Relaxed structures from a DFT study of the Te vacancy at the Te core of the 30° Shockley partial in CdTe (F-43m)

They can include metastable forms and reference structures, such as a clean host or a free molecule. Learned potentials proposed many of the starting structures, and made any amorphous part.

The defect in the dipole's cell (Cd288Te287, charge +2), relaxed in r2SCAN:
575
Lattice="24.8616 -22.7179 1.0841 23.4425 22.7179 -1.3517 0 0 18.5481" pbc="T T T"
Cd 33.171 11.855 -0.651
Cd 17.084 11.757 -0.559
Te 17.121 14.616 -0.555
Te 27.878 7.083 -0.458
Cd 22.487 7.999 -0.453
Cd 30.536 8.052 -0.527
Te 22.472 10.839 -0.49
Te 30.512 10.879 -0.544
Cd 25.149 11.794 -0.486
Te 25.164 14.632 -0.457
Cd 19.813 15.552 -0.472
Cd 27.837 15.6 -0.491
Cd 27.95 4.253 -0.367
Te 19.879 18.403 -0.386
Te 27.882 18.435 -0.404
Cd 22.572 19.37 -0.363
Cd 25.526 0.47 -0.155
Te 30.873 -0.506 -0.141
Cd 33.486 0.516 -0.138
Cd 17.398 0.382 -0.027
Te 20.382 -4.261 0.148
Cd 23.047 -3.322 0.064
Cd 31.109 -3.343 0.098
Te 36.624 -4.208 0.197
Cd 36.601 -7.091 0.313
Te 17.805 -8.089 0.419
Cd 15.012 -3.233 0.444
Cd 12.411 -7.106 0.644
Cd 39.334 -3.384 0.608
Te 9.735 -8.043 0.756
Te 12.392 -4.296 0.76
Cd 7.111 -3.302 0.885
Te 39.598 -0.507 0.919
Te 47.594 -0.503 0.86
Cd 44.946 0.463 0.922
Te 7.192 -0.468 1.04
Cd 4.558 0.509 1.105
Te 4.865 3.335 1.322
Cd 7.576 4.271 1.329
Cd 39.951 4.372 1.33
Te 7.648 7.116 1.424
Te 39.927 7.175 1.417
Cd 10.362 7.988 1.519
Cd 37.237 0.757 1.569
Te 13.112 3.179 1.563
Te 37.249 3.513 1.641
Cd 34.533 8.124 1.635
Cd 13.066 11.794 1.624
Te 15.759 7.04 1.718
Te 34.531 10.937 1.656
Cd 15.765 4.186 1.778
Te 31.895 7.115 1.788
Cd 18.442 7.982 1.812
Te 18.441 10.833 1.765
Te 26.501 10.863 1.831
Cd 21.124 11.776 1.826
Cd 29.169 11.827 1.78
Te 21.152 14.622 1.848
Te 29.178 14.659 1.817
Cd 13.531 0.311 1.902
Te 21.27 3.3 1.925
Cd 31.932 4.293 1.867
Te 23.857 7.078 1.87
Cd 26.527 8.029 1.86
Cd 23.834 15.578 1.866
Cd 26.57 19.397 1.924
Te 29.304 3.294 1.958
Cd 23.941 4.243 1.962
Te 23.891 18.42 1.951
Te 18.878 -0.493 2.229
Te 26.872 -0.491 2.174
Te 34.868 -0.5 2.192
Cd 21.519 0.478 2.155
Cd 29.523 0.47 2.163
Cd 24.393 -18.449 2.442
Te 24.396 -4.263 2.386
Te 32.498 -4.258 2.431
Cd 27.065 -3.324 2.368
Te 21.711 -19.426 2.52
Te 24.469 -15.614 2.532
Cd 27.152 -14.658 2.494
Te 27.177 -11.816 2.52
Cd 29.861 -10.881 2.524
Te 29.855 -8.033 2.485
Cd 24.472 -7.099 2.488
Cd 32.54 -7.118 2.533
Cd 35.19 -3.368 2.479
Cd 19.019 -3.316 2.464
Cd 19.179 -14.642 2.64
Te 35.245 -11.866 2.598
Cd 21.831 -10.867 2.579
Te 37.948 -8.053 2.645
Te 21.799 -8.036 2.56
Te 19.159 -11.823 2.699
Cd 16.421 -7.112 2.707
Te 16.383 -4.295 2.675
Cd 40.646 -7.156 2.846
Cd 13.77 -10.864 2.867
Te 13.755 -8.046 2.943
Te 40.702 -4.29 2.925
Cd 43.416 -3.368 3.02
Cd 8.403 -7.086 3.082
Cd 11.098 -3.267 3.097
Te 8.433 -4.262 3.181
Te 43.602 -0.519 3.235
Cd 40.99 0.512 3.244
Cd 8.571 0.551 3.303
Te 3.255 -0.479 3.42
Te 11.186 -0.46 3.352
Cd 0.604 0.478 3.464
Te 41.183 3.317 3.633
Te 8.935 3.358 3.651
Cd 38.588 8.109 3.749
Cd 11.696 4.193 3.801
Te 11.698 7.054 3.857
Te 35.9 7.213 3.943
Cd 35.853 4.416 3.973
Cd 14.389 7.978 4.024
Te 14.407 10.842 3.959
Cd 33.178 11.866 3.982
Te 17.217 3.282 4.117
Te 19.819 7.076 4.141
Cd 30.541 8.06 4.11
Te 22.48 10.853 4.147
Te 30.519 10.887 4.092
Cd 17.094 11.772 4.08
Te 17.127 14.629 4.085
Cd 27.849 15.612 4.141
Te 33.281 3.322 4.194
Cd 19.887 4.237 4.228
Te 27.885 7.089 4.179
Cd 22.5 8.013 4.186
Cd 25.157 11.805 4.151
Te 25.175 14.644 4.18
Cd 19.819 15.56 4.168
Te 27.897 18.448 4.232
Te 25.306 3.297 4.289
Cd 27.961 4.258 4.272
Te 19.884 18.409 4.254
Cd 22.578 19.372 4.28
Te 14.922 -0.517 4.398
Te 22.875 -0.485 4.479
Te 30.875 -0.505 4.496
Cd 25.529 0.471 4.482
Cd 33.487 0.518 4.499
Cd 17.533 0.476 4.551
Cd 28.39 -18.436 4.723
Te 28.429 -4.264 4.696
Cd 23.037 -3.314 4.694
Cd 31.106 -3.342 4.735
Te 25.703 -19.407 4.756
Te 28.483 -15.597 4.81
Cd 31.173 -14.655 4.825
Te 31.212 -11.808 4.845
Cd 25.84 -10.88 4.842
Te 25.818 -8.04 4.808
Cd 28.496 -7.108 4.799
Te 20.378 -4.265 4.777
Te 36.625 -4.205 4.833
Cd 20.429 -18.445 4.851
Cd 23.154 -14.658 4.858
Te 23.16 -11.822 4.894
Cd 33.907 -10.893 4.905
Te 33.917 -8.03 4.859
Cd 20.444 -7.094 4.875
Cd 36.603 -7.089 4.947
Te 20.474 -15.617 4.951
Cd 17.806 -10.874 5.013
Te 17.78 -8.052 5.012
Cd 15.043 -3.273 4.992
Te 15.124 -11.793 5.17
Cd 39.335 -3.383 5.243
Cd 12.414 -7.087 5.273
Te 9.74 -8.031 5.388
Te 12.409 -4.271 5.388
Cd 7.125 -3.281 5.503
Te 47.597 -0.503 5.519
Te 39.596 -0.505 5.554
Te 7.252 -0.443 5.63
Cd 44.947 0.462 5.569
Cd 4.601 0.505 5.732
Cd 12.611 0.373 5.788
Te 4.862 3.336 5.953
Cd 7.563 4.284 5.957
Cd 39.953 4.377 5.968
Te 13.025 3.22 6.138
Te 7.646 7.127 6.064
Te 39.927 7.181 6.057
Cd 37.236 0.761 6.206
Cd 10.349 8.026 6.157
Te 37.25 3.516 6.278
Cd 34.534 8.127 6.271
Te 34.53 10.941 6.292
Cd 13.067 11.809 6.265
Cd 15.739 4.123 6.377
Te 15.739 7 6.352
Te 31.896 7.117 6.426
Cd 18.417 7.968 6.444
Te 18.438 10.824 6.403
Cd 29.173 11.83 6.414
Cd 31.933 4.295 6.506
Te 23.863 7.081 6.508
Cd 26.533 8.033 6.497
Te 26.505 10.867 6.468
Cd 21.121 11.773 6.463
Te 21.157 14.621 6.486
Te 29.181 14.662 6.453
Cd 23.839 15.581 6.503
Te 21.279 3.302 6.557
Te 29.306 3.295 6.601
Cd 23.947 4.247 6.596
Te 23.906 18.423 6.591
Cd 26.587 19.403 6.563
Te 26.876 -0.492 6.811
Te 34.869 -0.499 6.83
Cd 21.533 0.477 6.779
Cd 29.526 0.47 6.801
Te 18.892 -0.481 6.858
Te 24.391 -4.263 7.016
Cd 27.061 -3.325 7.003
Cd 24.397 -18.45 7.084
Cd 27.157 -14.659 7.135
Te 29.858 -8.034 7.123
Cd 24.467 -7.099 7.121
Te 32.5 -4.259 7.066
Cd 35.191 -3.367 7.116
Cd 19.005 -3.308 7.072
Te 21.715 -19.427 7.161
Te 24.474 -15.614 7.17
Te 27.182 -11.818 7.159
Te 35.241 -11.835 7.239
Cd 21.829 -10.868 7.214
Cd 29.866 -10.883 7.165
Te 21.793 -8.036 7.191
Cd 32.543 -7.119 7.169
Cd 19.175 -14.623 7.274
Te 19.149 -11.801 7.327
Te 37.948 -8.041 7.284
Cd 16.429 -7.099 7.319
Te 16.372 -4.286 7.296
Cd 13.77 -10.862 7.496
Cd 40.647 -7.15 7.484
Te 13.762 -8.044 7.567
Te 40.701 -4.285 7.563
Cd 8.404 -7.081 7.71
Cd 43.415 -3.367 7.658
Cd 11.098 -3.276 7.717
Te 8.432 -4.254 7.809
Te 43.594 -0.519 7.874
Cd 40.984 0.514 7.88
Te 11.161 -0.465 8.041
Cd 8.543 0.525 7.958
Te 3.308 -0.474 8.065
Cd 0.647 0.474 8.106
Te 8.9 3.343 8.284
Te 41.183 3.318 8.27
Cd 11.63 4.22 8.39
Cd 38.587 8.119 8.388
Te 11.686 7.073 8.488
Cd 35.855 4.419 8.609
Te 35.9 7.217 8.58
Cd 14.388 7.974 8.65
Te 14.407 10.837 8.595
Cd 33.172 11.86 8.618
Te 17.214 3.274 8.729
Cd 30.539 8.057 8.748
Te 30.515 10.885 8.73
Cd 17.093 11.771 8.714
Te 17.127 14.628 8.721
Te 33.284 3.323 8.831
Te 19.814 7.07 8.771
Te 27.881 7.087 8.819
Cd 22.496 8.011 8.818
Te 22.48 10.851 8.784
Cd 25.157 11.804 8.787
Te 25.177 14.643 8.817
Cd 19.82 15.558 8.804
Cd 27.851 15.611 8.778
Te 14.928 -0.583 8.909
Te 25.298 3.295 8.931
Cd 19.89 4.232 8.851
Cd 27.954 4.257 8.912
Te 19.884 18.408 8.89
Te 27.911 18.448 8.872
Cd 22.578 19.372 8.913
Te 22.884 -0.493 9.107
Te 30.874 -0.506 9.136
Cd 17.463 0.465 9.139
Cd 25.538 0.47 9.12
Cd 33.486 0.518 9.137
Te 28.432 -4.265 9.329
Cd 23.035 -3.324 9.327
Te 25.714 -19.408 9.396
Cd 28.402 -18.442 9.366
Te 25.817 -8.039 9.44
Cd 28.496 -7.109 9.435
Te 20.366 -4.265 9.398
Cd 31.11 -3.345 9.372
Cd 20.428 -18.441 9.486
Te 28.487 -15.602 9.451
Cd 23.155 -14.66 9.493
Cd 31.177 -14.661 9.474
Te 23.162 -11.825 9.525
Te 31.213 -11.812 9.489
Cd 25.841 -10.88 9.477
Te 33.916 -8.025 9.501
Cd 20.446 -7.098 9.508
Te 36.624 -4.204 9.472
Te 20.472 -15.612 9.581
Cd 33.903 -10.886 9.554
Te 17.772 -8.035 9.643
Cd 36.603 -7.087 9.589
Cd 15.015 -3.25 9.611
Cd 17.802 -10.864 9.651
Te 15.119 -11.781 9.809
Cd 12.413 -7.128 9.898
Cd 39.333 -3.381 9.882
Te 9.732 -8.035 10.022
Te 12.412 -4.306 10.002
Cd 7.141 -3.288 10.145
Te 47.597 -0.502 10.141
Te 39.594 -0.504 10.192
Cd 44.948 0.465 10.199
Te 7.306 -0.452 10.325
Cd 12.789 0.5 10.298
Cd 4.643 0.496 10.399
Te 4.873 3.33 10.601
Cd 7.575 4.264 10.617
Cd 39.951 4.377 10.604
Te 13.007 3.304 10.742
Te 7.649 7.109 10.712
Te 39.926 7.181 10.691
Cd 37.234 0.761 10.843
Cd 10.347 8.018 10.805
Te 37.25 3.516 10.915
Cd 15.727 4.152 10.947
Cd 34.536 8.129 10.907
Te 34.533 10.945 10.927
Cd 13.069 11.798 10.905
Te 15.744 7.012 10.99
Te 18.436 10.823 11.04
Cd 31.933 4.295 11.142
Te 23.849 7.071 11.144
Te 31.897 7.117 11.063
Cd 18.427 7.971 11.076
Cd 26.521 8.026 11.135
Te 26.5 10.862 11.106
Cd 21.12 11.769 11.1
Cd 29.169 11.829 11.053
Te 21.154 14.617 11.123
Te 29.183 14.663 11.091
Cd 23.836 15.575 11.139
Te 21.25 3.283 11.199
Te 29.306 3.293 11.236
Cd 23.926 4.236 11.236
Te 23.899 18.417 11.225
Cd 26.579 19.393 11.196
Te 18.893 -0.54 11.424
Cd 21.553 0.46 11.403
Cd 29.522 0.469 11.44
Te 26.871 -0.493 11.455
Te 34.868 -0.499 11.467
Te 24.398 -4.266 11.645
Cd 27.07 -3.326 11.636
Cd 24.4 -18.45 11.721
Te 32.499 -4.261 11.706
Te 21.716 -19.424 11.795
Te 24.473 -15.614 11.807
Cd 27.156 -14.66 11.772
Te 27.18 -11.818 11.796
Cd 21.832 -10.876 11.846
Cd 29.864 -10.883 11.805
Te 21.796 -8.044 11.819
Te 29.856 -8.035 11.761
Cd 24.471 -7.103 11.758
Cd 32.542 -7.121 11.814
Cd 19.085 -3.367 11.756
Cd 35.189 -3.368 11.754
Cd 19.175 -14.626 11.906
Te 35.241 -11.843 11.882
Te 37.948 -8.05 11.923
Te 16.384 -4.254 11.921
Te 19.15 -11.805 11.955
Cd 16.43 -7.113 11.958
Cd 13.773 -10.854 12.142
Cd 40.646 -7.153 12.122
Te 13.754 -8.027 12.221
Te 40.701 -4.288 12.199
Cd 8.407 -7.081 12.348
Cd 43.415 -3.368 12.293
Cd 11.131 -3.334 12.329
Te 8.452 -4.249 12.459
Te 43.596 -0.519 12.506
Cd 40.986 0.513 12.516
Te 11.426 -0.495 12.603
Cd 8.722 0.477 12.616
Te 3.28 -0.483 12.684
Cd 0.625 0.478 12.734
Te 8.942 3.309 12.934
Te 41.183 3.317 12.905
Cd 38.586 8.112 13.023
Cd 11.655 4.224 13.073
Te 11.69 7.067 13.139
Cd 35.853 4.418 13.246
Te 35.898 7.215 13.217
Te 14.407 10.824 13.236
Cd 14.391 7.96 13.301
Cd 33.171 11.846 13.257
Te 17.141 3.244 13.379
Te 19.792 7.053 13.414
Cd 30.534 8.052 13.383
Te 22.468 10.834 13.422
Te 30.51 10.879 13.366
Cd 17.091 11.764 13.355
Cd 25.145 11.793 13.425
Te 17.124 14.621 13.359
Cd 19.817 15.554 13.441
Cd 27.843 15.601 13.417
Te 33.282 3.322 13.467
Cd 19.854 4.224 13.491
Cd 27.951 4.252 13.546
Te 27.877 7.081 13.453
Cd 22.482 7.992 13.459
Te 25.169 14.632 13.454
Te 19.881 18.404 13.526
Te 27.896 18.437 13.505
Cd 22.575 19.368 13.549
Te 25.294 3.29 13.563
Te 22.857 -0.489 13.762
Te 30.874 -0.506 13.772
Cd 25.519 0.466 13.76
Cd 33.486 0.517 13.774
Cd 18.087 0.657 13.783
Te 25.713 -19.408 14.034
Cd 28.403 -18.443 14.008
Te 20.423 -4.305 14.049
Te 28.428 -4.264 13.968
Cd 23.08 -3.314 13.965
Cd 31.107 -3.344 14.009
Cd 20.428 -18.442 14.121
Te 28.487 -15.602 14.089
Cd 23.152 -14.658 14.13
Cd 31.178 -14.664 14.115
Te 31.213 -11.816 14.127
Cd 25.837 -10.88 14.114
Te 25.816 -8.04 14.078
Te 33.916 -8.039 14.141
Cd 28.494 -7.108 14.072
Te 36.623 -4.208 14.108
Te 20.471 -15.613 14.215
Te 23.157 -11.823 14.165
Cd 33.907 -10.903 14.204
Cd 20.454 -7.145 14.15
Cd 36.6 -7.092 14.225
Cd 17.804 -10.877 14.279
Te 17.771 -8.048 14.28
Te 15.121 -11.789 14.446
Cd 15.085 -4.058 14.359
Cd 39.333 -3.384 14.518
Cd 12.38 -7.136 14.562
Te 9.713 -8.047 14.666
Te 12.352 -4.289 14.692
Cd 7.121 -3.293 14.791
Te 39.595 -0.506 14.827
Te 47.591 -0.505 14.774
Cd 44.943 0.464 14.835
Te 7.286 -0.461 14.892
Cd 4.629 0.501 14.991
Cd 12.051 0.546 15.143
Te 4.881 3.329 15.235
Cd 39.951 4.375 15.24
Cd 7.594 4.25 15.266
Te 7.656 7.097 15.345
Te 39.926 7.178 15.328
Te 13.039 3.19 15.375
Cd 37.235 0.759 15.478
Cd 10.364 7.977 15.487
Cd 34.532 8.123 15.546
Cd 13.062 11.794 15.541
Te 37.249 3.514 15.551
Te 15.727 6.953 15.629
Te 34.528 10.937 15.568
Cd 15.794 4.081 15.747
Te 31.893 7.114 15.699
Cd 18.402 7.947 15.732
Te 18.428 10.802 15.678
Te 26.492 10.851 15.742
Cd 21.111 11.759 15.739
Cd 29.161 11.814 15.692
Te 29.164 14.645 15.731
Te 21.243 3.275 15.824
Cd 31.931 4.293 15.778
Te 23.846 7.063 15.781
Cd 26.518 8.017 15.771
Te 21.149 14.608 15.759
Cd 23.83 15.572 15.776
Cd 26.574 19.397 15.833
Te 29.303 3.292 15.871
Cd 23.921 4.227 15.866
Te 23.895 18.415 15.861
Te 26.869 -0.494 16.087
Te 34.868 -0.501 16.104
Cd 21.522 0.45 16.084
Cd 29.52 0.468 16.074
Te 18.849 -0.52 16.172
Te 24.399 -4.263 16.298
Te 32.498 -4.26 16.342
Cd 19.076 -3.365 16.335
Cd 27.07 -3.326 16.28
Te 21.713 -19.426 16.431
Cd 24.396 -18.45 16.357
Te 24.468 -15.614 16.443
Cd 27.151 -14.658 16.407
Te 27.177 -11.817 16.432
Cd 29.86 -10.881 16.44
Te 29.854 -8.034 16.396
Cd 24.47 -7.101 16.395
Cd 32.54 -7.12 16.447
Cd 35.19 -3.369 16.39
Cd 19.175 -14.629 16.542
Te 35.244 -11.875 16.528
Cd 21.83 -10.877 16.492
Te 21.797 -8.044 16.475
Te 19.149 -11.808 16.591
Te 37.945 -8.054 16.558
Cd 16.466 -7.201 16.66
Te 16.458 -4.371 16.717
Cd 13.767 -10.865 16.777
Cd 40.643 -7.157 16.758
Te 40.699 -4.291 16.835
Te 13.761 -8.044 16.853
Cd 43.413 -3.37 16.929
Cd 8.387 -7.107 17.006
Te 8.408 -4.283 17.095
Cd 11.044 -3.238 17.06
Te 43.595 -0.522 17.143
Cd 40.984 0.511 17.153
Te 3.286 -0.479 17.301
Cd 8.545 0.441 17.273
Cd 0.63 0.474 17.362
Te 11.155 -0.488 17.496
Te 41.181 3.315 17.542
Te 8.924 3.283 17.579
Cd 38.585 8.11 17.661
Cd 11.69 4.049 17.756
Te 11.705 6.948 17.787
Cd 35.854 4.415 17.883
Te 35.898 7.211 17.854
Cd 14.373 7.945 17.933
Te 14.4 10.811 17.865
Te 19.807 7.05 18.048
Te 17.21 3.22 18.072
Te 33.282 3.321 18.104
Cd 19.875 4.209 18.14
Te 14.84 -0.591 18.166
Te 25.292 3.294 18.196
Te 22.869 -0.491 18.404
Cd 28.398 -18.443 18.637
Te 28.431 -4.264 18.608
Te 25.71 -19.41 18.668
Te 28.482 -15.602 18.72
Cd 31.173 -14.663 18.738
Te 25.815 -8.038 18.717
Cd 28.493 -7.108 18.709
Cd 20.426 -18.443 18.757
Cd 23.151 -14.66 18.768
Te 23.159 -11.825 18.805
Te 31.211 -11.814 18.758
Cd 25.837 -10.878 18.751
Cd 33.904 -10.895 18.828
Te 33.916 -8.033 18.774
Cd 20.455 -7.093 18.793
Te 20.469 -15.614 18.852
Cd 17.814 -10.911 18.936
Te 15.12 -11.792 19.082
